Formula	Symmetry	Case	Theory	Result
chalcopyrite CuAlS2	I-42d	+3% uniaxial strain along [001], other dimensions held	r2SCAN+D3(BJ)	E(ε) − E(0) 6.302 meV/atom; σ (uniaxial, tension positive) 3.676 GPa
CsC$_2$O$_2$	C2/m, #12	uniaxial strain ε = -1.2% along [010]	r2SCAN	E(ε) − E(0) 0.238 meV/atom; σ (uniaxial, tension positive) -0.338 GPa
barium calcium tungstate	C2/m, #12	uniaxial strain ε = -2% along [001]	PBEsol	E(ε) − E(0) 3.005 meV/atom; σ (uniaxial, tension positive) -3.287 GPa
MgHfN2	I41/amd	+1.2% uniaxial strain along [100]	r2SCAN	E(ε) − E(0) 1.783 meV/atom; σ (uniaxial, tension positive) 4.378 GPa
Rb2TlI3	Immm	+0.75% biaxial strain in the (001) plane	LDA	E(ε) − E(0) 0.419 meV/atom; mean in-plane stress σ$_∥$ (positive = tensile) 0.202 GPa
ordered Ge$_{0.25}$Si$_{0.75}$	P2/m, #10	under biaxial strain of -1.5% in the (010) plane, other dimensions fixed	r2SCAN	E(ε) − E(0) 6.980 meV/atom; mean in-plane stress σ$_∥$ (positive = tensile) -3.706 GPa
magnesium cyanamide	P6$_3$/mmc, #194	under +2.25% shear between [1$\bar{1}$00] and [11$\bar{2}$0]	PBEsol	E(ε) − E(0) 0.878 meV/atom; tangential stress 1.153 GPa
B2PAs	P-4m2	-1.2% uniaxial strain along [100]	r2SCAN	E(ε) − E(0) 2.159 meV/atom; σ (uniaxial, tension positive) -4.490 GPa
ordered Sn$_{0.25}$Si$_{0.75}$	P3m1, #156	uniaxial ε_[0001] = -3%, ε$_⊥$ = 0	r2SCAN	E(ε) − E(0) 12.91 meV/atom; σ (uniaxial, tension positive) -6.000 GPa
ordered ZnS$_{0.25}$Se$_{0.5}$Te$_{0.25}$	I$\bar{4}$2m, #121	uniaxial ε_[001] = -3%, ε$_⊥$ = 0	LDA	E(ε) − E(0) 6.139 meV/atom; σ (uniaxial, tension positive) -2.985 GPa
ordered In$_{0.25}$Ga$_{0.75}$P$_{0.75}$As$_{0.25}$	Amm2, #38	uniaxial strain ε = -0.5% along [001]	GFN1-xTB (tight binding)	E(ε) − E(0) 0.116 meV/atom; σ (uniaxial, tension positive) -0.310 GPa
ordered ScSi$_{0.5}$Ge$_{0.5}$Se$_3$	R3, #146	-4.5% biaxial strain parallel to (0001)	MACE-MPA-0+D3(BJ) (machine-learned potential)	E(ε) − E(0) 37.90 meV/atom; mean in-plane stress σ$_∥$ (positive = tensile) -6.224 GPa
ordered AlP$_{0.25}$As$_{0.5}$Sb$_{0.25}$	R3m, #160	uniaxial ε_[0001] = +3%, ε$_⊥$ = 0	GFN1-xTB (tight binding)	E(ε) − E(0) 7.420 meV/atom; σ (uniaxial, tension positive) 3.485 GPa
AlSiCN	P3m1, #156	+3% biaxial strain parallel to (11$\bar{2}$0)	PBEsol+D3(BJ)	E(ε) − E(0) 26.89 meV/atom; mean in-plane stress σ$_∥$ (positive = tensile) 13.40 GPa
ordered Cd$_{0.5}$Hg$_{0.5}$Se	Cm, #8	+1.5% biaxial strain parallel to (001)	N12	E(ε) − E(0) 2.016 meV/atom; mean in-plane stress σ$_∥$ (positive = tensile) 0.844 GPa
KFrI$_2$	R$\bar{3}$m, #166	-1.5% biaxial strain parallel to (0001)	PET-MAD-S 1.6 (machine-learned potential)	E(ε) − E(0) 0.749 meV/atom; mean in-plane stress σ$_∥$ (positive = tensile) -0.152 GPa